{"formula": "amorphous form of InGaZnO₄", "case": "Ga atom (bonded to 4 O; 2.23 Å from the defect) at interstitial H (charge -1; as H on metal; nearest metals Zn at 1.7 Å, Zn at 1.7 Å, Ga at 2.2 Å, In at 2.8 Å and In at 3.0 Å)", "xc": "LAK on r²SCAN geometries", "remark": "such values missed their lab check; a learned potential made the glass; usually not the lowest form at this charge", "⁷¹Ga C_Q [MHz]": -13.1}